First-principles data

neptunium (space group Im-3m); HSE06 hybrid DFT; average DOS within approximately ±0.2 eV of the Fermi level 2.326 states/eV per atom; ⟨v_F⟩ 4.039 10⁵ m/s
AsBiW (space group I4/mmm), constrained to the WSbBi lattice; HSE06 hybrid DFT; average DOS within approximately ±0.2 eV of the Fermi level 0.514 states/eV per atom
Gd2InPd6 (space group P-3m1), uniaxial strain ε = +0.75% along [0001]; GGA-PBEsol (remark: doubtful); average DOS within approximately ±0.2 eV of the Fermi level 0.387 states/eV per atom
NiIr2Se4 (space group C2/m), -2.4% uniaxial strain along [001]; r2SCAN+rVV10; average DOS within approximately ±0.2 eV of the Fermi level 0.677 states/eV per atom